Relaxed structures from a DFT study of N2H4 adsorbed on Ir(111) precovered with 1.9 (Cp) per nm²

They can include metastable forms and reference structures, such as a clean host or a free molecule. Learned potentials proposed many of the starting structures, and made any amorphous part.

A slab (C15H19Ir150N2), relaxed in rev-vdW-DF2 with the first 100 atoms held:
186
Lattice="13.643 0 0 -6.8215 11.8152 0 0 0 27.5" pbc="T T F"
Ir 1.364 0.788 6
Ir 4.093 0.788 6
Ir 6.821 0.788 6
Ir 9.55 0.788 6
Ir 12.279 0.788 6
Ir 0 3.151 6
Ir 2.729 3.151 6
Ir 5.457 3.151 6
Ir 8.186 3.151 6
Ir 10.914 3.151 6
Ir -1.364 5.514 6
Ir 1.364 5.514 6
Ir 4.093 5.514 6
Ir 6.822 5.514 6
Ir 9.55 5.514 6
Ir -2.729 7.877 6
Ir 0 7.877 6
Ir 2.729 7.877 6
Ir 5.457 7.877 6
Ir 8.186 7.877 6
Ir -4.093 10.24 6
Ir -1.364 10.24 6
Ir 1.364 10.24 6
Ir 4.093 10.24 6
Ir 6.822 10.24 6
Ir 0 0 8.228
Ir 2.729 0 8.228
Ir 5.457 0 8.228
Ir 8.186 0 8.228
Ir 10.914 0 8.228
Ir -1.364 2.363 8.228
Ir 1.364 2.363 8.228
Ir 4.093 2.363 8.228
Ir 6.822 2.363 8.228
Ir 9.55 2.363 8.228
Ir -2.729 4.726 8.228
Ir 0 4.726 8.228
Ir 2.729 4.726 8.228
Ir 5.457 4.726 8.228
Ir 8.186 4.726 8.228
Ir -4.093 7.089 8.228
Ir -1.364 7.089 8.228
Ir 1.364 7.089 8.228
Ir 4.093 7.089 8.228
Ir 6.821 7.089 8.228
Ir -5.457 9.452 8.228
Ir -2.729 9.452 8.228
Ir 0 9.452 8.228
Ir 2.729 9.452 8.228
Ir 5.457 9.452 8.228
Ir 0 1.575 10.456
Ir 2.729 1.575 10.456
Ir 5.457 1.575 10.456
Ir 8.186 1.575 10.456
Ir 10.914 1.575 10.456
Ir -1.364 3.938 10.456
Ir 1.364 3.938 10.456
Ir 4.093 3.938 10.456
Ir 6.822 3.938 10.456
Ir 9.55 3.938 10.456
Ir -2.729 6.301 10.456
Ir 0 6.301 10.456
Ir 2.729 6.301 10.456
Ir 5.457 6.301 10.456
Ir 8.186 6.301 10.456
Ir -4.093 8.665 10.456
Ir -1.364 8.665 10.456
Ir 1.364 8.665 10.456
Ir 4.093 8.665 10.456
Ir 6.821 8.665 10.456
Ir -5.457 11.027 10.456
Ir -2.729 11.027 10.456
Ir 0 11.027 10.456
Ir 2.729 11.027 10.456
Ir 5.457 11.027 10.456
Ir 1.364 0.788 12.684
Ir 4.093 0.788 12.684
Ir 6.821 0.788 12.684
Ir 9.55 0.788 12.684
Ir 12.279 0.788 12.684
Ir 0 3.151 12.684
Ir 2.729 3.151 12.684
Ir 5.457 3.151 12.684
Ir 8.186 3.151 12.684
Ir 10.914 3.151 12.684
Ir -1.364 5.514 12.684
Ir 1.364 5.514 12.684
Ir 4.093 5.514 12.684
Ir 6.822 5.514 12.684
Ir 9.55 5.514 12.684
Ir -2.729 7.877 12.684
Ir 0 7.877 12.684
Ir 2.729 7.877 12.684
Ir 5.457 7.877 12.684
Ir 8.186 7.877 12.684
Ir -4.093 10.24 12.684
Ir -1.364 10.24 12.684
Ir 1.364 10.24 12.684
Ir 4.093 10.24 12.684
Ir 6.822 10.24 12.684
Ir 0.001 0.008 14.91
Ir 5.46 0.019 14.903
Ir 8.184 0.021 14.904
Ir -1.361 2.361 14.911
Ir 1.362 2.361 14.909
Ir 4.107 2.358 14.913
Ir 6.821 2.364 14.915
Ir 9.535 2.358 14.912
Ir -2.732 4.742 14.911
Ir 0.003 4.728 14.884
Ir 2.732 4.74 14.911
Ir 5.464 4.731 14.921
Ir 8.181 4.729 14.92
Ir -1.383 7.08 14.904
Ir 1.382 7.079 14.905
Ir 4.093 7.089 14.913
Ir 6.821 7.08 14.92
Ir 9.548 7.089 14.915
Ir -5.447 9.443 14.913
Ir -2.744 9.441 14.903
Ir 2.746 9.441 14.905
Ir 5.448 9.441 14.91
Ir -0.002 9.453 14.904
Ir -4.089 11.813 14.883
Ir 4.092 11.812 14.884
Ir 4.058 3.918 17.039
Ir 9.587 3.917 17.041
Ir -1.333 8.682 17.045
Ir 1.332 8.682 17.043
Ir 6.821 8.706 17.039
Ir 0 10.991 17.046
Ir 2.722 1.557 17.073
Ir 10.918 1.56 17.071
Ir -1.35 3.943 17.069
Ir 1.347 3.939 17.074
Ir 6.821 3.942 17.138
Ir -0.003 6.279 17.061
Ir 5.459 6.3 17.137
Ir 8.181 6.3 17.138
Ir -5.444 11.041 17.072
Ir -2.749 11.04 17.067
Ir 2.745 11.04 17.062
Ir 5.444 11.04 17.071
Ir -0.005 1.577 17.174
Ir 5.421 1.565 17.277
Ir 8.217 1.563 17.281
Ir -2.702 6.28 17.28
Ir 2.698 6.28 17.277
Ir -4.102 8.7 17.28
Ir 4.095 8.699 17.28
C 6.82 3.365 19.19
C 4.957 6.587 19.188
C 8.681 6.588 19.19
C 6.073 1.085 19.311
C 7.563 1.084 19.313
N 0.007 1.635 19.309
C 5.634 2.454 19.273
C 8.005 2.453 19.275
C 3.575 6.016 19.271
C 10.063 6.017 19.273
C -2.614 7.082 19.312
C 2.609 7.082 19.31
C 4.761 8.069 19.273
C 8.879 8.07 19.274
C -3.358 8.373 19.312
C 3.355 8.373 19.311
H 0.916 2.025 19.587
H -0.713 2.311 19.592
H 12.559 0.036 19.708
H 4.68 2.79 19.683
H 8.958 2.787 19.686
H 3.389 5.023 19.681
H 10.248 5.023 19.684
H 5.529 8.723 19.689
H 8.112 8.726 19.69
H -6.31 11.585 19.717
H 5.501 0.268 19.751
H 8.133 0.266 19.754
H 6.82 4.243 19.848
H 5.718 6.146 19.845
H 7.92 6.149 19.848
H -1.621 6.996 19.754
H 1.617 6.996 19.752
H -2.936 9.276 19.754
H 2.932 9.275 19.756
N -0.201 0.424 20.085

A slab (C15H19Ir150N2), relaxed in rev-vdW-DF2 with the first 100 atoms held:
186
Lattice="13.643 0 0 -6.8215 11.8152 0 0 0 27.5" pbc="T T F"
Ir 1.364 0.788 6
Ir 4.093 0.788 6
Ir 6.821 0.788 6
Ir 9.55 0.788 6
Ir 12.279 0.788 6
Ir 0 3.151 6
Ir 2.729 3.151 6
Ir 5.457 3.151 6
Ir 8.186 3.151 6
Ir 10.914 3.151 6
Ir -1.364 5.514 6
Ir 1.364 5.514 6
Ir 4.093 5.514 6
Ir 6.822 5.514 6
Ir 9.55 5.514 6
Ir -2.729 7.877 6
Ir 0 7.877 6
Ir 2.729 7.877 6
Ir 5.457 7.877 6
Ir 8.186 7.877 6
Ir -4.093 10.24 6
Ir -1.364 10.24 6
Ir 1.364 10.24 6
Ir 4.093 10.24 6
Ir 6.822 10.24 6
Ir 0 0 8.228
Ir 2.729 0 8.228
Ir 5.457 0 8.228
Ir 8.186 0 8.228
Ir 10.914 0 8.228
Ir -1.364 2.363 8.228
Ir 1.364 2.363 8.228
Ir 4.093 2.363 8.228
Ir 6.822 2.363 8.228
Ir 9.55 2.363 8.228
Ir -2.729 4.726 8.228
Ir 0 4.726 8.228
Ir 2.729 4.726 8.228
Ir 5.457 4.726 8.228
Ir 8.186 4.726 8.228
Ir -4.093 7.089 8.228
Ir -1.364 7.089 8.228
Ir 1.364 7.089 8.228
Ir 4.093 7.089 8.228
Ir 6.821 7.089 8.228
Ir -5.457 9.452 8.228
Ir -2.729 9.452 8.228
Ir 0 9.452 8.228
Ir 2.729 9.452 8.228
Ir 5.457 9.452 8.228
Ir 0 1.575 10.456
Ir 2.729 1.575 10.456
Ir 5.457 1.575 10.456
Ir 8.186 1.575 10.456
Ir 10.914 1.575 10.456
Ir -1.364 3.938 10.456
Ir 1.364 3.938 10.456
Ir 4.093 3.938 10.456
Ir 6.822 3.938 10.456
Ir 9.55 3.938 10.456
Ir -2.729 6.301 10.456
Ir 0 6.301 10.456
Ir 2.729 6.301 10.456
Ir 5.457 6.301 10.456
Ir 8.186 6.301 10.456
Ir -4.093 8.665 10.456
Ir -1.364 8.665 10.456
Ir 1.364 8.665 10.456
Ir 4.093 8.665 10.456
Ir 6.821 8.665 10.456
Ir -5.457 11.027 10.456
Ir -2.729 11.027 10.456
Ir 0 11.027 10.456
Ir 2.729 11.027 10.456
Ir 5.457 11.027 10.456
Ir 1.364 0.788 12.684
Ir 4.093 0.788 12.684
Ir 6.821 0.788 12.684
Ir 9.55 0.788 12.684
Ir 12.279 0.788 12.684
Ir 0 3.151 12.684
Ir 2.729 3.151 12.684
Ir 5.457 3.151 12.684
Ir 8.186 3.151 12.684
Ir 10.914 3.151 12.684
Ir -1.364 5.514 12.684
Ir 1.364 5.514 12.684
Ir 4.093 5.514 12.684
Ir 6.822 5.514 12.684
Ir 9.55 5.514 12.684
Ir -2.729 7.877 12.684
Ir 0 7.877 12.684
Ir 2.729 7.877 12.684
Ir 5.457 7.877 12.684
Ir 8.186 7.877 12.684
Ir -4.093 10.24 12.684
Ir -1.364 10.24 12.684
Ir 1.364 10.24 12.684
Ir 4.093 10.24 12.684
Ir 6.822 10.24 12.684
Ir 5.453 0.011 14.916
Ir 8.19 0.003 14.916
Ir 4.113 2.349 14.907
Ir 1.364 2.357 14.884
Ir 6.818 2.365 14.911
Ir 9.543 2.356 14.899
Ir 12.273 2.365 14.909
Ir -0.009 4.719 14.904
Ir 2.732 4.732 14.896
Ir 5.472 4.721 14.91
Ir 8.168 4.724 14.913
Ir 10.915 4.72 14.913
Ir -4.092 7.104 14.911
Ir -1.364 7.092 14.883
Ir 1.369 7.109 14.898
Ir 4.096 7.111 14.909
Ir 6.822 7.096 14.901
Ir -2.743 9.447 14.905
Ir 0.014 9.445 14.915
Ir 5.456 9.441 14.934
Ir -5.455 9.454 14.914
Ir 2.729 9.451 14.915
Ir -6.81 11.806 14.913
Ir -4.102 11.803 14.904
Ir 4.088 11.806 14.897
Ir 4.055 3.958 17.046
Ir 2.722 6.263 17.045
Ir -2.718 11.032 17.047
Ir -0.037 11.008 17.037
Ir 5.457 11.072 17.04
Ir 0.013 1.59 17.074
Ir 2.703 1.597 17.063
Ir 8.205 1.582 17.142
Ir 10.912 1.577 17.073
Ir 1.378 3.932 17.073
Ir 9.569 3.949 17.053
Ir -2.714 6.302 17.072
Ir -0.012 6.301 17.063
Ir 5.461 6.307 17.064
Ir 8.19 6.285 17.058
Ir -1.367 8.635 17.066
Ir 6.821 8.644 17.142
Ir 2.735 11.051 17.142
Ir -1.364 3.943 17.165
Ir 5.432 1.556 17.27
Ir 6.821 3.971 17.277
Ir -4.069 8.639 17.282
Ir 1.324 8.656 17.28
Ir 4.103 8.656 17.274
Ir -5.464 11.061 17.282
C 7.69 1.87 19.191
C 7.326 8.945 19.195
C 2.707 10.466 19.189
C 6.313 1.287 19.268
C 5.338 2.345 19.306
C 7.481 3.35 19.276
C 6.073 3.641 19.31
N -1.371 3.893 19.303
C 1.97 8.185 19.315
C 3.459 8.189 19.314
C 8.706 8.373 19.278
C -3.97 9.437 19.316
C 1.523 9.553 19.272
C 3.892 9.559 19.268
C 7.525 10.43 19.275
C -4.711 10.729 19.314
H -1.088 2.942 19.572
H 11.297 4.016 19.602
H 6.135 0.291 19.677
H 4.345 2.254 19.747
H 8.245 4.013 19.685
H 5.641 4.541 19.749
H 0.396 4.676 19.713
H -0.817 5.749 19.694
H 8.886 7.375 19.68
H 0.569 9.885 19.683
H 4.838 9.909 19.679
H 6.766 11.095 19.69
H 8.461 1.438 19.842
H 1.404 7.369 19.765
H 4.032 7.374 19.758
H 6.567 8.495 19.848
H -2.974 9.347 19.751
H 2.713 11.349 19.841
H -4.29 11.632 19.757
N -0.561 4.821 20.075

A slab (C15H19Ir150N2), relaxed in rev-vdW-DF2 with the first 100 atoms held:
186
Lattice="13.643 0 0 -6.8215 11.8152 0 0 0 27.5" pbc="T T F"
Ir 1.364 0.788 6
Ir 4.093 0.788 6
Ir 6.821 0.788 6
Ir 9.55 0.788 6
Ir 12.279 0.788 6
Ir 0 3.151 6
Ir 2.729 3.151 6
Ir 5.457 3.151 6
Ir 8.186 3.151 6
Ir 10.914 3.151 6
Ir -1.364 5.514 6
Ir 1.364 5.514 6
Ir 4.093 5.514 6
Ir 6.822 5.514 6
Ir 9.55 5.514 6
Ir -2.729 7.877 6
Ir 0 7.877 6
Ir 2.729 7.877 6
Ir 5.457 7.877 6
Ir 8.186 7.877 6
Ir -4.093 10.24 6
Ir -1.364 10.24 6
Ir 1.364 10.24 6
Ir 4.093 10.24 6
Ir 6.822 10.24 6
Ir 0 0 8.228
Ir 2.729 0 8.228
Ir 5.457 0 8.228
Ir 8.186 0 8.228
Ir 10.914 0 8.228
Ir -1.364 2.363 8.228
Ir 1.364 2.363 8.228
Ir 4.093 2.363 8.228
Ir 6.822 2.363 8.228
Ir 9.55 2.363 8.228
Ir -2.729 4.726 8.228
Ir 0 4.726 8.228
Ir 2.729 4.726 8.228
Ir 5.457 4.726 8.228
Ir 8.186 4.726 8.228
Ir -4.093 7.089 8.228
Ir -1.364 7.089 8.228
Ir 1.364 7.089 8.228
Ir 4.093 7.089 8.228
Ir 6.821 7.089 8.228
Ir -5.457 9.452 8.228
Ir -2.729 9.452 8.228
Ir 0 9.452 8.228
Ir 2.729 9.452 8.228
Ir 5.457 9.452 8.228
Ir 0 1.575 10.456
Ir 2.729 1.575 10.456
Ir 5.457 1.575 10.456
Ir 8.186 1.575 10.456
Ir 10.914 1.575 10.456
Ir -1.364 3.938 10.456
Ir 1.364 3.938 10.456
Ir 4.093 3.938 10.456
Ir 6.822 3.938 10.456
Ir 9.55 3.938 10.456
Ir -2.729 6.301 10.456
Ir 0 6.301 10.456
Ir 2.729 6.301 10.456
Ir 5.457 6.301 10.456
Ir 8.186 6.301 10.456
Ir -4.093 8.665 10.456
Ir -1.364 8.665 10.456
Ir 1.364 8.665 10.456
Ir 4.093 8.665 10.456
Ir 6.821 8.665 10.456
Ir -5.457 11.027 10.456
Ir -2.729 11.027 10.456
Ir 0 11.027 10.456
Ir 2.729 11.027 10.456
Ir 5.457 11.027 10.456
Ir 1.364 0.788 12.684
Ir 4.093 0.788 12.684
Ir 6.821 0.788 12.684
Ir 9.55 0.788 12.684
Ir 12.279 0.788 12.684
Ir 0 3.151 12.684
Ir 2.729 3.151 12.684
Ir 5.457 3.151 12.684
Ir 8.186 3.151 12.684
Ir 10.914 3.151 12.684
Ir -1.364 5.514 12.684
Ir 1.364 5.514 12.684
Ir 4.093 5.514 12.684
Ir 6.822 5.514 12.684
Ir 9.55 5.514 12.684
Ir -2.729 7.877 12.684
Ir 0 7.877 12.684
Ir 2.729 7.877 12.684
Ir 5.457 7.877 12.684
Ir 8.186 7.877 12.684
Ir -4.093 10.24 12.684
Ir -1.364 10.24 12.684
Ir 1.364 10.24 12.684
Ir 4.093 10.24 12.684
Ir 6.822 10.24 12.684
Ir 0.019 0.006 14.942
Ir 5.454 0.012 14.905
Ir 8.184 0.013 14.897
Ir 1.357 2.358 14.906
Ir 4.105 2.351 14.914
Ir 6.82 2.361 14.911
Ir 9.532 2.354 14.908
Ir 12.27 2.358 14.889
Ir -2.712 4.718 14.921
Ir -0.008 4.737 14.932
Ir 2.732 4.738 14.885
Ir 5.464 4.724 14.9
Ir 8.183 4.723 14.898
Ir -4.085 7.105 14.916
Ir -1.351 7.08 14.904
Ir 1.363 7.091 14.91
Ir 4.091 7.09 14.9
Ir 6.828 7.096 14.9
Ir -2.741 9.446 14.909
Ir 0.01 9.446 14.907
Ir 2.71 9.445 14.913
Ir -5.453 9.454 14.91
Ir 5.466 9.451 14.9
Ir -4.103 11.812 14.903
Ir 4.093 11.805 14.877
Ir 1.404 3.929 17.041
Ir 4.074 3.96 17.048
Ir -1.374 8.672 17.04
Ir -2.718 11.034 17.043
Ir -0.008 11.018 17.036
Ir 10.881 1.54 17.058
Ir -0.01 1.587 17.132
Ir 2.72 1.592 17.072
Ir -1.376 3.938 17.141
Ir 6.82 3.97 17.149
Ir 9.569 3.951 17.057
Ir -2.734 6.29 17.07
Ir 2.763 6.295 17.148
Ir 5.461 6.303 17.069
Ir 8.189 6.274 17.058
Ir 6.795 8.648 17.145
Ir 4.118 8.683 17.053
Ir 2.747 11.041 17.064
Ir 5.419 11.04 17.056
Ir 5.423 1.575 17.274
Ir 8.204 1.578 17.287
Ir -0.003 6.299 17.295
Ir -4.074 8.635 17.281
Ir 1.376 8.707 17.271
Ir -5.46 11.041 17.282
N -0.226 2.181 19.213
N -1.203 3.285 19.21
C 6.798 3.374 19.195
C 2.267 6.636 19.189
C 7.314 8.927 19.19
C 6.06 1.091 19.312
C 7.55 1.094 19.318
C 5.615 2.459 19.267
C 7.984 2.466 19.28
C 0.887 6.064 19.275
C -0.088 7.124 19.321
C 2.064 8.117 19.262
C 0.656 8.416 19.311
C 8.693 8.353 19.271
C -3.981 9.417 19.319
C 7.514 10.408 19.268
C -4.722 10.71 19.318
H 11.51 2.863 19.366
H 0.697 2.574 19.451
H 5.488 0.271 19.75
H 4.658 2.8 19.665
H 8.93 2.814 19.695
H 0.746 5.076 19.717
H 8.871 7.352 19.668
H 2.838 8.778 19.656
H 0.233 9.321 19.75
H 6.728 11.046 19.679
H 8.127 0.279 19.758
H 6.792 4.262 19.839
H 3.039 6.199 19.835
H -1.078 7.04 19.773
H 6.543 8.484 19.833
H -2.988 9.328 19.762
H -4.295 11.611 19.762
H -0.507 1.456 19.89
H -0.987 3.974 19.945

A slab (C15H19Ir150N2), relaxed in rev-vdW-DF2 with the first 100 atoms held:
186
Lattice="13.643 0 0 -6.8215 11.8152 0 0 0 27.5" pbc="T T F"
Ir 1.364 0.788 6
Ir 4.093 0.788 6
Ir 6.821 0.788 6
Ir 9.55 0.788 6
Ir 12.279 0.788 6
Ir 0 3.151 6
Ir 2.729 3.151 6
Ir 5.457 3.151 6
Ir 8.186 3.151 6
Ir 10.914 3.151 6
Ir -1.364 5.514 6
Ir 1.364 5.514 6
Ir 4.093 5.514 6
Ir 6.822 5.514 6
Ir 9.55 5.514 6
Ir -2.729 7.877 6
Ir 0 7.877 6
Ir 2.729 7.877 6
Ir 5.457 7.877 6
Ir 8.186 7.877 6
Ir -4.093 10.24 6
Ir -1.364 10.24 6
Ir 1.364 10.24 6
Ir 4.093 10.24 6
Ir 6.822 10.24 6
Ir 0 0 8.228
Ir 2.729 0 8.228
Ir 5.457 0 8.228
Ir 8.186 0 8.228
Ir 10.914 0 8.228
Ir -1.364 2.363 8.228
Ir 1.364 2.363 8.228
Ir 4.093 2.363 8.228
Ir 6.822 2.363 8.228
Ir 9.55 2.363 8.228
Ir -2.729 4.726 8.228
Ir 0 4.726 8.228
Ir 2.729 4.726 8.228
Ir 5.457 4.726 8.228
Ir 8.186 4.726 8.228
Ir -4.093 7.089 8.228
Ir -1.364 7.089 8.228
Ir 1.364 7.089 8.228
Ir 4.093 7.089 8.228
Ir 6.821 7.089 8.228
Ir -5.457 9.452 8.228
Ir -2.729 9.452 8.228
Ir 0 9.452 8.228
Ir 2.729 9.452 8.228
Ir 5.457 9.452 8.228
Ir 0 1.575 10.456
Ir 2.729 1.575 10.456
Ir 5.457 1.575 10.456
Ir 8.186 1.575 10.456
Ir 10.914 1.575 10.456
Ir -1.364 3.938 10.456
Ir 1.364 3.938 10.456
Ir 4.093 3.938 10.456
Ir 6.822 3.938 10.456
Ir 9.55 3.938 10.456
Ir -2.729 6.301 10.456
Ir 0 6.301 10.456
Ir 2.729 6.301 10.456
Ir 5.457 6.301 10.456
Ir 8.186 6.301 10.456
Ir -4.093 8.665 10.456
Ir -1.364 8.665 10.456
Ir 1.364 8.665 10.456
Ir 4.093 8.665 10.456
Ir 6.821 8.665 10.456
Ir -5.457 11.027 10.456
Ir -2.729 11.027 10.456
Ir 0 11.027 10.456
Ir 2.729 11.027 10.456
Ir 5.457 11.027 10.456
Ir 1.364 0.788 12.684
Ir 4.093 0.788 12.684
Ir 6.821 0.788 12.684
Ir 9.55 0.788 12.684
Ir 12.279 0.788 12.684
Ir 0 3.151 12.684
Ir 2.729 3.151 12.684
Ir 5.457 3.151 12.684
Ir 8.186 3.151 12.684
Ir 10.914 3.151 12.684
Ir -1.364 5.514 12.684
Ir 1.364 5.514 12.684
Ir 4.093 5.514 12.684
Ir 6.822 5.514 12.684
Ir 9.55 5.514 12.684
Ir -2.729 7.877 12.684
Ir 0 7.877 12.684
Ir 2.729 7.877 12.684
Ir 5.457 7.877 12.684
Ir 8.186 7.877 12.684
Ir -4.093 10.24 12.684
Ir -1.364 10.24 12.684
Ir 1.364 10.24 12.684
Ir 4.093 10.24 12.684
Ir 6.822 10.24 12.684
Ir 10.914 0.004 14.915
Ir 1.36 2.378 14.909
Ir 4.09 2.364 14.884
Ir 6.828 2.364 14.893
Ir 9.57 2.353 14.909
Ir 12.27 2.367 14.931
Ir -2.721 4.722 14.899
Ir 0.002 4.727 14.913
Ir 2.711 4.719 14.906
Ir 5.459 4.739 14.899
Ir 8.194 4.743 14.916
Ir -1.35 7.084 14.913
Ir 1.356 7.081 14.903
Ir 4.097 7.091 14.903
Ir 6.825 7.091 14.912
Ir 9.538 7.082 14.906
Ir 8.171 9.443 14.905
Ir -2.734 9.456 14.912
Ir 0.006 9.45 14.882
Ir 2.732 9.466 14.913
Ir 5.471 9.46 14.929
Ir -4.091 11.806 14.912
Ir -1.369 11.813 14.907
Ir 1.386 11.809 14.902
Ir 6.811 11.812 14.898
Ir 0.039 1.555 17.042
Ir 8.152 1.589 17.043
Ir -2.74 6.311 17.048
Ir 2.749 6.314 17.043
Ir 4.06 8.643 17.038
Ir -4.072 8.675 17.048
Ir 2.74 1.583 17.065
Ir 5.462 1.591 17.075
Ir 4.106 3.914 17.068
Ir 6.816 3.897 17.056
Ir 9.556 3.945 17.064
Ir -1.38 3.954 17.145
Ir 5.428 6.276 17.14
Ir -1.359 8.682 17.069
Ir 1.342 8.681 17.071
Ir -5.461 11.037 17.07
Ir -0.007 11.017 17.063
Ir 5.474 11.035 17.145
Ir -2.725 11.035 17.164
Ir 10.908 1.597 17.276
Ir 1.39 3.923 17.284
Ir -0.01 6.343 17.277
Ir 8.206 6.269 17.28
Ir 6.823 8.673 17.273
Ir 2.694 11.008 17.28
C -0.866 4.247 19.196
C 5.942 6.539 19.188
C 4.943 11.307 19.194
C 11.573 0.972 19.271
C 10.17 1.284 19.312
C 0.517 3.674 19.277
C 1.484 4.739 19.311
C -0.666 5.728 19.276
C 0.74 6.029 19.311
C 7.326 5.976 19.271
C 8.283 7.048 19.321
C 6.128 8.02 19.266
C 7.53 8.334 19.319
C 3.557 10.741 19.274
N -2.669 11.023 19.303
C 2.598 11.813 19.313
H -2.912 10.071 19.604
H -1.689 11.179 19.572
H 2.396 0.041 19.656
H 12.348 1.615 19.686
H 0.708 2.684 19.696
H 7.511 4.976 19.668
H -1.436 6.387 19.681
H 1.164 6.936 19.743
H 5.35 8.663 19.676
H 3.357 9.75 19.686
H 3.642 1.065 19.75
H 9.75 2.191 19.751
H 2.478 4.651 19.752
H 5.175 6.09 19.83
H 9.276 6.965 19.765
H 7.935 9.237 19.778
H 1.603 11.732 19.75
H -1.637 3.819 19.851
H 5.71 10.875 19.851
N 3.338 0.131 20.075
